[r2SCAN] KCoNp2S4 [Cmcm]: VB1–VB2 splitting in the spin channel of the VBM = 0.01 eV
[r²SCAN+U+rVV10] triclinic C22H34CoN2O20Zn [#2]: VB1–VB2 splitting in the spin channel of the VBM = 0.17 eV, splitting between the highest spin-up and highest spin-down valence states = 0.13 eV
[r2SCAN] NaFeNbS3 [P21/m]: VB1–VB2 splitting in the spin channel of the VBM = 0.06 eV
[r²SCAN+rVV10] triclinic CsNiSe3Th [#2]: VB1–VB2 splitting in the spin channel of the VBM = 0.04 eV
[r²SCAN+U] trigonal MnO6SeSr [#149]: VB1–VB2 splitting in the spin channel of the VBM = 0.10 eV
[r²SCAN+U] monoclinic CuMnO6Sr3 [#15]: VB1–VB2 splitting in the spin channel of the VBM = 0.24 eV
[r²SCAN+rVV10] trigonal Cl6LiPu [#162]: VB1–VB2 splitting in the spin channel of the VBM = 0.00 eV
[r2SCAN] monoclinic AgBaCrSe3 [#11]: VB1–VB2 splitting in the spin channel of the VBM = 0.05 eV
[r²SCAN+U] K2CdFeO4 [I-4]: VB1–VB2 splitting in the spin channel of the VBM = 0.00 eV
[r²SCAN+rVV10] orthorhombic AgCsTe3U [#63]: VB1–VB2 splitting in the spin channel of the VBM = 0.00 eV
[r²SCAN+U] tetragonal Ba2O6SnV [#139]: VB1–VB2 splitting in the spin channel of the VBM = 0.89 eV
[r²SCAN+U] orthorhombic FeNpO8Sc2 [#65]: VB1–VB2 splitting in the spin channel of the VBM = 0.00 eV
[r2SCAN] monoclinic AcO6Ra2Ru [#12]: VB1–VB2 splitting in the spin channel of the VBM = 0.01 eV
[r²SCAN+U] Ac2ScCrO6 [P21/c]: VB1–VB2 splitting in the spin channel of the VBM = 0.04 eV
[r2SCAN] trigonal Ag2MnS6Ti2 [#162]: VB1–VB2 splitting in the spin channel of the VBM = 0.03 eV
[r²SCAN+U] α-FeSO4 [Cmcm]: VB1–VB2 splitting in the spin channel of the VBM = 0.14 eV
[r2SCAN] Li2Pb3PaS6 [C2/m]: VB1–VB2 splitting in the spin channel of the VBM = 1.43 eV, splitting between the highest spin-up and highest spin-down valence states = 1.34 eV
[r2SCAN] trigonal Be2CeH8Li [#147]: VB1–VB2 splitting in the spin channel of the VBM = 2.21 eV, splitting between the highest spin-up and highest spin-down valence states = 2.24 eV
[r²SCAN+U] triclinic Cr2Mn3O24P6Sn [#1]: VB1–VB2 splitting in the spin channel of the VBM = 0.05 eV
[r²SCAN+rVV10] monoclinic Ac2Cs3NpSe6 [#12]: VB1–VB2 splitting in the spin channel of the VBM = 0.01 eV
[r2SCAN] monoclinic CuF5Pb [#15]: VB1–VB2 splitting in the spin channel of the VBM = 1.02 eV
[r²SCAN+rVV10] KMgPuCl6 [P-31c]: VB1–VB2 splitting in the spin channel of the VBM = 0.00 eV, splitting between the highest spin-up and highest spin-down valence states = 2.53 eV
[r2SCAN] RbRu2(P2O7)2 [P-1]: VB1–VB2 splitting in the spin channel of the VBM = 0.03 eV
[r2SCAN] rhombohedral Gd6IrO12 [#148]: VB1–VB2 splitting in the spin channel of the VBM = 0.00 eV
[r2SCAN] orthorhombic LiNa2Se4U [#69]: VB1–VB2 splitting in the spin channel of the VBM = 0.07 eV
[r2SCAN] trigonal F6PdZn2 [#162]: VB1–VB2 splitting in the spin channel of the VBM = 0.00 eV
[r²SCAN+rVV10] monoclinic Br2Cl4K2Os [#12]: VB1–VB2 splitting in the spin channel of the VBM = 0.04 eV
[r²SCAN+U] monoclinic CsMoO8P2 [#14]: VB1–VB2 splitting in the spin channel of the VBM = 0.00 eV
[r²SCAN+rVV10] tetragonal ordered RbEuSb0.5As0.5 [#99]: VB1–VB2 splitting in the spin channel of the VBM = 0.00 eV, splitting between the highest spin-up and highest spin-down valence states = 1.14 eV
[r2SCAN] monoclinic Ag3F6I2Ru [#12]: VB1–VB2 splitting in the spin channel of the VBM = 0.08 eV
[r²SCAN+U] monoclinic Ca2Mn3O12Sr2Ti [#6]: VB1–VB2 splitting in the spin channel of the VBM = 0.00 eV
[r²SCAN+U] trigonal BaF6SrV [#163]: VB1–VB2 splitting in the spin channel of the VBM = 0.00 eV